L12 Pd3Ti (Pm-3m), under biaxial strain of -3% in the (111) plane
functional: LDA
density of states within about 0.2 eV of the Fermi energy: 0.557 states/eV per atom
⟨v_F⟩: 2.157 10⁵ m/s
energy relative to the unstrained structure: 42.28 meV per atom
avg. in-plane stress (+ = tension): -16.99 GPa

SrCa4Ag5 (P4/mmm)
functional: HSE06
density of states within about 0.2 eV of the Fermi energy: 0.608 states/eV per atom